Calculated properties

Crystal	Symmetry	Method	Remark	Result
Si$_4$Ge$_3$C	P$\bar{4}$3m	GGA-PBEsol	-	density of states N(E) averaged over approximately E$_F$ ± 0.4 eV 0.123 states/eV per atom; formation energy referenced to the F$\bar{4}$3m phases of SiC and SiGe 257.4 meV atom⁻¹
Cu$_3$Rh	Immm	SG4	-	density of states N(E) averaged over approximately E$_F$ ± 0.4 eV 0.872 states/eV per atom
MoIr$_3$Al$_2$	P4/mmm	r2SCAN+SOC	-	density of states N(E) averaged over approximately E$_F$ ± 0.4 eV 0.289 states/eV per atom
Nb$_2$WZn	P4/mmm	r²SCAN	-	density of states N(E) averaged over approximately E$_F$ ± 0.4 eV 0.505 states/eV per atom
Ag3Sn	Pm-3m	GGA-PBEsol	-	density of states N(E) averaged over approximately E$_F$ ± 0.4 eV 0.325 states/eV per atom; highest Gamma-point phonon wavenumber of the calculated cell 158.4 cm-1
pyrite-type OsO$_2$	-	HSE	-	density of states N(E) averaged over approximately E$_F$ ± 0.4 eV 0.280 states/eV per atom
SnSi5As8	Pm	mTASK	-	density of states N(E) averaged over approximately E$_F$ ± 0.4 eV 0.112 states/eV per atom
PtGa$_2$S$_4$	C2/m	r2SCAN+rVV10	doubtful: a missing or small moment may come from starting with too little spin, or none	density of states N(E) averaged over approximately E$_F$ ± 0.4 eV 0.434 states/eV per atom
NiGe$_2$	Pnnm	MS-PBEl	-	density of states N(E) averaged over approximately E$_F$ ± 0.4 eV 0.376 states/eV per atom
SnGe3	Cm	optB88-vdW	-	density of states N(E) averaged over approximately E$_F$ ± 0.4 eV 0.068 states/eV per atom
WInO$_4$	P2$_1$/c	rev-vdW-DF2	-	density of states N(E) averaged over approximately E$_F$ ± 0.4 eV 0.405 states/eV per atom
Mg$_9$InGa$_2$	P4/mmm	SG4	-	density of states N(E) averaged over approximately E$_F$ ± 0.4 eV 0.402 states/eV per atom
BaY$_2$O$_3$	C2/m	HSE	-	density of states N(E) averaged over approximately E$_F$ ± 0.4 eV 0.306 states/eV per atom
NiPdAu$_2$In$_8$	I4/mmm	r²SCAN	-	density of states N(E) averaged over approximately E$_F$ ± 0.4 eV 0.350 states/eV per atom
Sn$_3$Ge$_5$	P$\bar{4}$3m	SOGGA	-	density of states N(E) averaged over approximately E$_F$ ± 0.4 eV 0.078 states/eV per atom; enthalpy of mixing ΔH$_{mix}$ with respect to pure Fd$\bar{3}$m germanium and Fd$\bar{3}$m tin 41.81 meV atom⁻¹
BaNi$_4$O$_8$	R$\bar{3}$m	GGA-PBEsol	-	density of states N(E) averaged over approximately E$_F$ ± 0.4 eV 0.662 states/eV per atom; spin polarization ratio near the Fermi energy 54.07 %; maximum spin magnetic moment on a single atom 0.723 Bohr magnetons
ScRh2Si2	Fmmm	BEEF-vdW	-	density of states N(E) averaged over approximately E$_F$ ± 0.4 eV 0.461 states/eV per atom
MgSc$_3$FeCo	I4/mmm	HSE	doubtful: the cells may be in different spin or electronic states, so their differences needn't come from the stated change	density of states N(E) averaged over approximately E$_F$ ± 0.4 eV 0.198 states/eV per atom; highest Gamma-point phonon wavenumber of the calculated cell 334.4 cm-1
ZrCrGe	I4/mmm	LDA	-	density of states N(E) averaged over approximately E$_F$ ± 0.4 eV 0.807 states/eV per atom
Nb2NiAl3	P63/mmc	r²SCAN	-	density of states N(E) averaged over approximately E$_F$ ± 0.4 eV 0.460 states/eV per atom
YCo$_2$Ni$_2$Sn	Cmmm	rVV10	-	density of states N(E) averaged over approximately E$_F$ ± 0.4 eV 1.300 states/eV per atom; spin polarization ratio near the Fermi energy -39.15 %; maximum spin magnetic moment on a single atom 0.925 Bohr magnetons
Ti$_4$ZnPt	Cmmm	r2SCAN+SOC	-	density of states N(E) averaged over approximately E$_F$ ± 0.4 eV 0.762 states/eV per atom; formation energy referenced to the I4/mmm phases of Ti$_2$Pt and Ti$_2$Zn -0.792 meV atom⁻¹
paramontroseite VO$_2$	-	optPBE-vdW	-	density of states N(E) averaged over approximately E$_F$ ± 0.4 eV 0.534 states/eV per atom; spin polarization ratio near the Fermi energy 91.82 %; maximum spin magnetic moment on a single atom 1.036 Bohr magnetons
Ba$_3$Tl$_2$O$_6$	I4/mmm	r²SCAN	-	density of states N(E) averaged over approximately E$_F$ ± 0.4 eV 0.064 states/eV per atom
FeCo$_2$NiB$_2$	Fmm2	HSE	-	density of states N(E) averaged over approximately E$_F$ ± 0.4 eV 0.253 states/eV per atom; spin polarization ratio near the Fermi energy -11.78 %; maximum spin magnetic moment on a single atom 3.255 Bohr magnetons
Co$_2$ZnPb	Immm	HSE	doubtful: this method may have relaxed the cell to another structure than the given one	density of states N(E) averaged over approximately E$_F$ ± 0.4 eV 0.278 states/eV per atom; spin polarization ratio near the Fermi energy -8.64 %; maximum spin magnetic moment on a single atom 1.996 Bohr magnetons
BaSr$_2$LaO$_4$	Cm	SOGGA	-	density of states N(E) averaged over approximately E$_F$ ± 0.4 eV 0.209 states/eV per atom; formation energy referenced to the C2/m phases of Ba$_3$LaO$_4$ and Sr$_3$LaO$_4$ 0.860 meV atom⁻¹
ZrCu$_2$Si$_2$	Fmmm	r2SCAN+SOC	-	density of states N(E) averaged over approximately E$_F$ ± 0.4 eV 0.234 states/eV per atom
NiSnGe	F$\bar{4}$3m	GGA-PBEsol	doubtful	density of states N(E) averaged over approximately E$_F$ ± 0.4 eV 0.363 states/eV per atom
Eu$_2$O$_2$S	P$\bar{3}$m1	GGA-PBEsol	-	density of states N(E) averaged over approximately E$_F$ ± 0.4 eV 2.013 states/eV per atom; spin polarization ratio near the Fermi energy 99.83 %; maximum spin magnetic moment on a single atom 6.099 Bohr magnetons
Y$_2$SbSe	C2/m	OFR2	-	density of states N(E) averaged over approximately E$_F$ ± 0.4 eV 0.378 states/eV per atom
CuAuIn$_4$	P4/mmm	r2SCAN+D3(BJ)	-	density of states N(E) averaged over approximately E$_F$ ± 0.4 eV 0.297 states/eV per atom